Calculated properties

| crystal | space group | system | functional | IP [eV] |
|---|---|---|---|---|
| trigonal HfSeTe | P$\bar{3}$m1 | 2D slab, 1 monolayer | r²SCAN+rVV10 | 4.97 |
| NaO | P63/mmc | (11-20) surface, 9.2 Å film | TASK | 2.86 |
| orthorhombic Ba$_2$CaF$_6$ | Immm | (010) facet, film thickness 11.9 Å | HISS | 8.71 |
| tetragonal Ag$_2$I$_4$Te | I4/m | (100) facet, film thickness 12.0 Å | HSE06 hybrid DFT | 6.76 |
| H$_2$LiN | - | neutral H vacancy in a sheet, cell size N$_{atoms}$ = 48 | LAK | 4.71 |
| ordered Rb$_{0.2}$K$_{0.8}$F | - | (110)-oriented film, approximately 11 Å thick, {321} in cubic notation, with thallium replacing the outermost potassium | HISS | 7.36 |
| LaSbP2 | Cm | (010) surface, 11.9 Å film | r2SCAN meta-GGA | 4.45 |
| monoclinic AlN$_6$Sc$_2$Y$_3$ | C2/m | (010) facet, film thickness 9.8 Å | DFT (PBEsol) | 3.07 |